r2SCAN+rVV10 gives cerium-doped Hf0.5Zr0.5O2 in the polar Pca2_1 phase, Ce on 12.5% of cation sites ((001) thin film, in-plane biaxial strain -2%, one Hf14Zr14Ce4O64 quasirandom supercell, homogeneous ferroelectric switching along the Pbcm path in which O²⁻ penetrates the cation planes) a volume per cation site (at the transition state) of 33.29 Å³ and a calculated band gap (at the transition state) of 2.28 eV.
r2SCAN+rVV10 predicts that wurtzite Al0.75Sc0.25N with Zn on 8.33% of the cation sites and Zr on 8.33% of the cation sites (stress-free, one quasi-random Al28Sc12Zr4Zn4N48 cell, lowest unconstrained path found for polarization reversal in 48 formula units) has a volume per cation site (at the transition state) of 23.43 Å³, a c/a ratio (at the transition state) of 1.459 and a calculated band gap (at the transition state) of 2.00 eV.
r2SCAN+rVV10 gives polar orthorhombic (Pca21) Hf0.75Zr0.25O2 with Sr on 3.12% of the cation sites and compensating vacancies on 1.56% of the O sites (stress-free, one quasi-random Hf23Zr8SrO63 cell, uniform polarization reversal with the polar and spacer layers swapping roles) (remark: another path to the same state is lower) a volume per cation site (at the transition state) of 35.69 Å³ and a calculated band gap (at the transition state) of 4.09 eV.
r2SCAN+rVV10 predicts that Y/Gd co-doped HfO2 (6.25/6.25 cat.%, antipolar o-phase, Pbca) with 3.12% of its O sites vacant for charge balance (fully relaxed, single Hf28Y2Gd2O62 SQS) has a volume per cation site of 33.74 Å³.
r2SCAN+rVV10 predicts that polar orthorhombic (Pca21) Hf0.25Zr0.75O2 with Sr on 6.25% of the cation sites and compensating vacancies on 3.12% of the O sites (zero pressure, single Zr23Hf7Sr2O62 SQS realization, lowest switching path found with all atoms free to move independently, 32 f.u.) has a volume per cation site (at the transition state) of 33.86 Å³ and a calculated band gap (at the transition state) of 4.11 eV.
r2SCAN+rVV10 predicts that tin-doped zinc blende ZnO, 2.08% of cation sites, with vacancy compensation on 2.08% of cation sites (fully relaxed, single Zn46SnO48 SQS) has a volume per cation site of 23.53 Å³.
r2SCAN+rVV10 gives AlN in the flat-layer P6_3/mmc-type hexagonal structure (planarity imposed), with Li on 8.33% and P on 8.33% of cation sites (fully relaxed, single Al40Li4P4N48 SQS) a volume per cation site of 19.21 Å³ and a c/a ratio of 1.251.
r2SCAN+rVV10 gives gallium-doped zinc blende ZnO, 4.17% of cation sites, with vacancy compensation on 2.08% of cation sites (fully relaxed, single Zn45Ga2O48 SQS) a volume per cation site of 23.34 Å³.
r2SCAN+rVV10 predicts that polar orthorhombic (Pca21) HfO2 with La on 6.25% of the cation sites and compensating vacancies on 1.56% of the O sites ((111) film at +2% biaxial strain, one quasi-random Hf30La2O63 cell, uniform polarization reversal with the polar and spacer layers swapping roles) (remark: another path to the same state is lower) has a volume per cation site (at the transition state) of 35.68 Å³ and a calculated band gap (at the transition state) of 4.14 eV.
r2SCAN+rVV10 predicts that antipolar orthorhombic (Pbca) ZrO2 with Ce on 6.25% of the cation sites (clamped to the polar phase's (001) plane at +2% biaxial strain, in its own lowest orientation, one quasi-random Zr30Ce2O64 cell) has a volume per cation site of 34.84 Å³ and a mean in-plane stress (positive if tensile) of 7.2 GPa.
r2SCAN+rVV10 predicts that GaN in the NaCl (B1) structure containing 12.5% magnesium and 12.5% tin on the metal sites (fully relaxed, single Ga36Mg6Sn6N48 SQS) has a volume per cation site of 19.56 Å³.
r2SCAN+rVV10 gives wurtzite ZnO with Na on 16.7% of the cation sites and B on 16.7% of the cation sites (stress-free, one quasi-random Zn32Na8B8O48 cell) a volume per cation site of 22.61 Å³, a c/a ratio of 1.600 and a mean internal parameter u of 0.3753.
r2SCAN+rVV10 gives layered hexagonal (held flat) ZnO with Li on 8.33% of the cation sites and Y on 8.33% of the cation sites (stress-free, one quasi-random Zn40Li4Y4O48 cell) a volume per cation site of 23.19 Å³ and a c/a ratio of 1.309.
r2SCAN+rVV10 predicts that polar orthorhombic (Pca21) HfO2 with Nd on 6.25% of the cation sites and compensating vacancies on 1.56% of the O sites ((001) thin film, in-plane biaxial strain -2%, one Hf30Nd2O63 quasirandom supercell, homogeneous ferroelectric switching along the Pbcm path in which O²⁻ penetrates the cation planes) (remark: 4f levels left out) has a volume per cation site (at the transition state) of 32.59 Å³ and a calculated band gap (at the transition state) of 3.82 eV.
r2SCAN+rVV10 gives polar orthorhombic (Pca21) ZrO2 with Ga on 6.25% of the cation sites and compensating vacancies on 1.56% of the O sites (εxx = εyy = +1% referred to the polar phase's (001) plane, this phase's own lowest-energy orientation, one SQS realization, Zr30Ga2O63) a volume per cation site of 34.06 Å³ and a mean in-plane stress (positive if tensile) of 2.4 GPa.
r2SCAN+rVV10 gives antipolar orthorhombic Pbca ZrO2 with an uncompensated oxygen-vacancy concentration of 3.12% of O sites (in its most stable orientation for a coherent match to the (111) plane of the polar polymorph under +2% biaxial strain, Zr32O62 supercell) a volume per cation site of 34.42 Å³ and a mean in-plane stress (positive if tensile) of 7.8 GPa.
r2SCAN+rVV10 gives the wurtzite polymorph of ZnO with Se substituting for 2.08 of every 100 anions (stress-free conditions, Zn48O47Se computational cell, 48 formula units reversing polarization by the lowest-barrier unconstrained path located) a volume per cation site (at the transition state) of 24.26 Å³, a c/a ratio (at the transition state) of 1.615 and a calculated band gap (at the transition state) of 1.15 eV.
r2SCAN+rVV10 predicts that Pca2₁ Hf0.5Zr0.5O2 with 6.25% Sc on cation sites and 3.12% H on anion sites (σ = 0, one Hf15Zr15Sc2O62H2 SQS supercell, coherent polarization reversal with polar/spacer layer exchange) (remark: another path to the same state is lower) has a volume per cation site (at the transition state) of 35.74 Å³ and a calculated band gap (at the transition state) of 4.77 eV.
r2SCAN+rVV10 gives wurtzite AlN with Sr on 25% of the cation sites and Zr on 25% of the cation sites (stress-free, one quasi-random Al24Sr12Zr12N48 cell, lowest unconstrained path found for polarization reversal in 48 formula units) a volume per cation site (at the transition state) of 27.59 Å³, a c/a ratio (at the transition state) of 1.519 and a calculated band gap (at the transition state) of 1.91 eV.
r2SCAN+rVV10 predicts that wurtzite-structure AlN containing 8.33 at.% zinc and 8.33 at.% hafnium relative to total cations ((0001) layer, -2% biaxial strain, one quasi-random Al40Zn4Hf4N48 structure, lowest polarization-inversion path found with no constraint on the path, 48 formula units) has a volume per cation site (at the transition state) of 21.53 Å³, a c/a ratio (at the transition state) of 1.672 and a calculated band gap (at the transition state) of 2.69 eV.
r2SCAN+rVV10 gives polar orthorhombic (Pca21) Hf0.5Zr0.5O2 with Zn on 3.12% of the cation sites and compensating vacancies on 1.56% of the O sites (εxx = εyy = -2% referred to the polar phase's (111) plane, this phase's own lowest-energy orientation, one SQS realization, Zr16Hf15ZnO63) a volume per cation site of 32.81 Å³ and a mean in-plane stress (positive if tensile) of -7.7 GPa.
r2SCAN+rVV10 predicts that Y/Ta co-substituted Pca2₁ Hf0.5Zr0.5O2 (Y on 6.25% of cation sites, Ta on 6.25% of cation sites) ((001) layer, -2% biaxial strain, one quasi-random Hf14Zr14Y2Ta2O64 structure, lowest polarization-inversion path found with no constraint on the path, 32 formula units) has a volume per cation site (at the transition state) of 32.88 Å³ and a calculated band gap (at the transition state) of 4.26 eV.
r2SCAN+rVV10 gives GaN in the flat-layer P6_3/mmc-type hexagonal structure (planarity imposed), with Ca on 8.33% and Hf on 8.33% of cation sites (epitaxially strained to the (0001) plane of the wurtzite phase at 0% biaxial strain, single Ga40Ca4Hf4N48 SQS) a volume per cation site of 23.03 Å³, a c/a ratio of 1.532 and a mean in-plane stress (positive if tensile) of -17.5 GPa.
r2SCAN+rVV10 gives layer-doped Pca21 HfO2 (Y cation fraction 12.5%, adjacent cation planes parallel to the ab plane filled in succession, charge compensated by vacancies on 3.12% of the O sublattice) (Hf28Y4O62 cell at zero stress, coherent polarization reversal along the Pbcm pathway, O ions moving across the cation planes) (remark: a more distorted form of the stress-free polar phase is lower; includes an atom's hop to another site) a volume per cation site (at the transition state) of 33.22 Å³ and a calculated band gap (at the transition state) of 3.88 eV.